Calculated properties

| Crystal | System | Method | Remark | Relaxation energy in charge state 0, from the equilibrium geometry of charge state -1 [eV] | Mean number of phonons emitted (Huang–Rhys factor) on relaxing in charge state 0 from the charge -1 geometry | 1D effective phonon energy ħΩ, charge 0, 0/-1 CCD [meV] | Relaxation energy in charge state -1, from the equilibrium geometry of charge state 0 [eV] | Mean number of phonons emitted (Huang–Rhys factor) on relaxing in charge state -1 from the charge 0 geometry | 1D effective phonon energy ħΩ, charge -1, 0/-1 CCD [meV] |
|---|---|---|---|---|---|---|---|---|---|
| 4H-SiC | vanadium substituting for silicon paired with scandium substituting for silicon, Si(k) and Si(k) sites, total magnetization 0 μ_B (q = 0) and 1 μ_B (q = -1), metastable structure at q = 0 | r²SCAN | such values missed their lab check | 0.31 | 3.7 | 77 | 0.32 | 3.7 | 76 |